pristine am-InGaZnO4 surface, C atom (bonded to H and 2 C; one of 6 alike) of intact adsorbed MgCp2, coverage 0.86 per nm²; r2SCAN on r2SCAN+rVV10 geometries (remark: one small patch, and a learned potential made the glass; partly dissociated, with a bond stretched by over 18%; at best metastable, as a reacted form is lower); initial-state Bader charge of C (no core hole) -0.18 e; Bader charge of C with the core hole (hole charge included) -1.25 e; Bader electron gain ΔN of the adsorbate in response to core ionization (overestimates the transferred charge) 0.19; max–min spread in initial-state C 1s chemical shifts among like atoms 1.06 eV
hexagonal wurtzite GaN, (0001) film at 0% biaxial strain, single domain; LDA (remark: not checked against measurements); stress-form piezoelectric constant (e33) 0.81 C m⁻²; stress-form piezoelectric constant (e31) -0.47 C m⁻²; stress-form piezoelectric constant (e15) -0.32 C m⁻²; e31,eff of a substrate-clamped thin film -0.66 C m⁻²
Ni(CO)* on the Ni-terminated δ-Ni2Si(100) surface (axes b < a < c); r2SCAN+rVV10//rev-vdW-DF2 (remark: the same calculation in rev-vdW-DF2 missed its lab check); formation energy relative to Ni(s), CH4(g), H2O(g) and H2(g) 1.20 eV
EtCpH adsorbed on α-cristobalite SiO2(101) with 4.9 single silanols per nm², coverage 0.61 per nm², intact; HSE06-D3//r2SCAN+rVV10 (remark: the same calculation in r2SCAN+rVV10 missed its lab check); adsorbate binding energy Eb (more negative = stronger binding) -0.77 eV